First-principles data

With HISS, we obtain for an O vacancy near the interface of amorphous SiO2 on monolayer MoS2 (5.5 Å into the amorphous SiO2 from interface 2, at a site bonded to 2 Si) (remark: one site in one model; one charge is only metastable; not converged with the cell's size; the same calculation in HSE06 missed its lab check) a +2/0 transition energy above the valence-band top of single-layer MoS₂ of -0.77 eV.
Calculations on an O vacancy near the interface of amorphous Al2O3 on monolayer MoS2 (2.1 Å into the amorphous Al2O3 from interface 1, at a site bonded to 3 Al) with r2SCAN+rVV10 (remark: one site in one model; one charge is only metastable; a nearby site is lower; a lower state of another sort isn't counted; includes a wider rearrangement of the stack; not converged with the cell's size; an unsure charge correction; a lower structure may be missing; the same calculation in HSE06 missed its lab check) yield a +2/+1 transition energy above the valence-band top of single-layer MoS₂ of 1.75 eV.